Calculated properties

Rb2PaNp2Se6 (space group C2/m) | HSE | computed least direct gap: 1.97 eV
C$_{14}$H$_{12}$O$_5$S (space group P$\bar{1}$) | r²SCAN+rVV10 | elastic constant (C45): -1.6 GPa | elastic constant (C46): -0.2 GPa | elastic constant (C56): 0.5 GPa